intermetallic Sr2Pt4Zn3In (P-4m2, No. 115) by r²SCAN => quadrupole coupling size (In) 16.9 MHz, highest NQR line (In) 2.81 MHz
rubidium sodium arsenide (RbNa2As) (Pmmn, No. 59) by r²SCAN+rVV10 => quadrupole coupling size (Na) 5.12 MHz, highest NQR line (Na) 2.57 MHz, field gradient Vzz (As) 4.07 ×10²¹ V/m², field gradient's asymmetry (As) 0.57, quadrupole coupling size (As) 30.6 MHz, highest NQR line (As) 16.1 MHz
Mg6In2Ga (C2/m) by r²SCAN => quadrupole coupling size (Ga) 10.7 MHz, highest NQR line (Ga) 5.75 MHz
Li2Mn(AsO4)(CO3) (P21/m, No. 11) by r²SCAN+U => quadrupole coupling size (As) 18.5 MHz, highest NQR line (As) 10.2 MHz